Simulation summary

- mercury beryllium telluride Hg2BeTe3 in Imm2: r²SCAN volume 30.6 Å³ per atom
- strontium platinum hydride Sr2PtH6 in I4/mmm: HSE06 calculated band-gap energy 2.61 eV
- manganese hafnium fluoride MnHfF6 in Fm-3m: PET-OMat corrected by r²SCAN, by heating in classical dynamics Ts (first symmetry-changing transition of the MD-averaged structure, DFT-corrected ML potential) 125 K
- Cs3SbS3 in P213: r²SCAN+rVV10 volume 38.1 Å³ per atom
- RbSbF6 (rubidium hexafluoroantimonate) in R-3: r²SCAN net magnetization 0.00 μ_B/atom
- Fe-Ir compound Fe7Ir in Im-3m: the RPA on formation and cohesion (on r²SCAN's orbitals) RPA cohesive energy 4.74 eV atom⁻¹, RPA-calculated E_form -0.14 eV atom⁻¹
- lutetium manganese oxide Lu2Mn2O7 in Fd-3m: r²SCAN+U ΔEf -2.89 eV atom⁻¹
- Cd2GeSiP4 in I-4: the RPA on the bulk modulus (on r²SCAN's orbitals) RPA bulk modulus 83.4 GPa
- nickel lead silicide Ni2PbSi in Pbcm: r²SCAN net magnetization 0.00 μ_B/atom
- Cs2Th2Se5 in Cmce: G0W0@HSE06 lowest direct QP gap from one-shot GW starting from HSE06 2.02 eV, minimum direct gap minus fundamental gap (G0W0 on HSE06) 0.03 eV
- hexagonal zirconium(II) oxide: r²SCAN net magnetization 0.00 μ_B/atom
- thallium protactinium fluoride Tl3PaF8 in Pm-3m, gap: HSE06, wavelength: 589, thickness: 500: an independent-particle absorption spectrum (r²SCAN, shifted to HSE06's gap) calculated absorption onset relative to the band gap 0.07 eV, refractive index n (λ = 589 nm) 1.81, birefringence at a wavelength of 589 nm 0.000
- potassium sodium selenide KNaSe3 in Cmc21: r²SCAN crystal density 3.38 g/cc, signed distance to the hull of all other phases (positive above) 19 meV/atom, cohesive energy (E_coh) 2.77 eV atom⁻¹
- BeGaPSe in R3m, (11-20) face: r²SCAN ionisation energy 5.82 eV
- ThSe2Br2 in P-1: r²SCAN+rVV10 calculated band-gap energy 2.16 eV
- scandium nickel arsenide Sc3NiAs2 in Pnma: r²SCAN crystal density 5.25 g/cc, signed distance to the hull of all other phases (positive above) 54 meV/atom, cohesive energy (E_coh) 4.91 eV atom⁻¹, electronic DOS g(EF) 0.65 per eV per atom
- magnesium manganese tin oxide MgMn2SnO6 in R3: r²SCAN+U crystal density 5.35 g/cc, signed distance to the hull of all other phases (positive above) 53 meV/atom
- Zr-Sn compound Zr5Sn3 in P63/mcm, (10-10) face: PBEsol surface energy γ 1.69 J/m²
- Ba2CdAs2 in Cmc21: G0W0@r²SCAN (with r²SCAN's spin-orbit coupling added) calculated G0W0+SOC direct band gap 1.13 eV, calculated difference between the direct and fundamental band gaps (G0W0+SOC) 0.00 eV
- 2H-CuFeO2 in P63/mmc: r²SCAN ε at σ_max in tension 20 %, ideal strength under tension parallel to c 44.7 GPa
- Fe5AlSi4 in P4/mmm: r²SCAN+DMFT at 600 K with a fixed double counting smaller of the magnetic-ion shares of the valence and conduction band edge states in DMFT, taken as 0 when no gap exists or a wide band sets it 0.00 %
- Co7Pd in P-6m2: r²SCAN+DMFT at 600 K with a fixed double counting, paramagnetic paramagnetic DMFT band gap 0.0 eV, DMFT local moment μ_loc (instantaneous) 1.61 Bohr magnetons, DMFT persistent local moment 0.81 Bohr magnetons
- Ga2GeO5 in Pnnm: HSE06 calculated band-gap energy 4.50 eV
- Zr2CN in R-3m: r²SCAN crystal density 6.88 g/cc, signed distance to the hull of all other phases (positive above) 7 meV/atom, cohesive energy (E_coh) 7.46 eV atom⁻¹, electronic DOS g(EF) 0.25 per eV per atom
- lithium barium telluride Li2BaTe2 in Pnma: r²SCAN crystal density 4.58 g/cc, signed distance to the hull of all other phases (positive above) 25 meV/atom, cohesive energy (E_coh) 3.49 eV atom⁻¹
- CrV3O6 in P1: r²SCAN+U shear elastic modulus 99 GPa, Young's modulus 260 GPa
- potassium gold phosphide K2AuP in Cmcm, (1 0 0) face: r²SCAN+rVV10 surface energy γ 0.41 J/m²
- Ba2LaCu2TaO8 in P4/mmm, (1 0 3) face: r²SCAN surface energy γ 0.95 J/m²
- Rh-Fe-Ga compound Rh2FeGa in Fm-3m: r²SCAN volume 13.4 Å³ per atom
- magnesium cadmium oxide Mg2CdO3 in P-3m1: the RPA on formation and cohesion (on r²SCAN's orbitals) RPA-calculated E_form -2.41 eV atom⁻¹, RPA cohesive energy 4.26 eV atom⁻¹
- Fe-Ga compound FeGa in R-3m: r²SCAN shear elastic modulus 53 GPa, Young's modulus 139 GPa
- Ti2GaC MAX phase, (10-10) face: r²SCAN vacuum work function 3.95 eV